Simulation summary

With r²SCAN, we obtain for cristobalite-type BPO4 a density of 2.79 g/cc, an E_hull (compound itself excluded from the hull) of -185 meV atom⁻¹ and a cohesive energy of 5.97 eV atom⁻¹. In experiments on it, the density is 2.807 g/cm³ (tetragonal, X-ray density, hydrothermally grown).
With r²SCAN+rVV10, we obtain for RuB2 [Pmmn] a density of 7.60 g/cc, an E_hull (compound itself excluded from the hull) of -15 meV atom⁻¹, a cohesive energy of 6.72 eV atom⁻¹ and a total density of states (TDOS) at EF of 0.18 per eV per atom. Measurements on it find a density of 7.567 g/cm³ (X-ray).
With r²SCAN, we obtain for ReSc2Li [Fm-3m] a density of 6.63 g/cc, a cohesive energy of 4.27 eV atom⁻¹ and a total density of states (TDOS) at EF of 0.564 per eV per atom.
Calculations on β-V2O5 with r²SCAN+rVV10 yield a density of 3.87 g/cc, an E_hull (compound itself excluded from the hull) of 10 meV atom⁻¹ and a cohesive energy of 5.94 eV atom⁻¹. Experimentally, V2O5 (Pmmn) has a density of 3.357 g/cm³ and a cohesive energy of 5.68 eV per atom (atomization enthalpy at 298 K, from measured heats, thermochemical cycle).
Calculations on Ga3Fe [P42/mnm] with r²SCAN yield a density of 7.12 g/cc and a cohesive energy of 3.39 eV atom⁻¹.
Calculations on beta-Ga2O3 [C2/m] with r²SCAN yield a density of 5.93 g/cc, an E_hull (compound itself excluded from the hull) of -343 meV atom⁻¹ and a cohesive energy of 4.93 eV atom⁻¹. Measurements on Ga2O3 (C2/m) find a density of 5.88 g/cm³ (beta) and a cohesive energy of 4.94 eV per atom (heats of formation).
With r²SCAN, we obtain for AuSc2 [Pnma] a density of 7.47 g/cc, an E_hull (compound itself excluded from the hull) of -91 meV atom⁻¹, a cohesive energy of 4.54 eV atom⁻¹ and a total density of states (TDOS) at EF of 0.57 per eV per atom.
Calculations on Cu26Mg [Fm-3m] with r²SCAN yield a density of 8.87 g/cc, an E_hull (compound itself excluded from the hull) of 18 meV atom⁻¹, a cohesive energy of 3.81 eV atom⁻¹ and a total density of states (TDOS) at EF of 0.29 per eV per atom.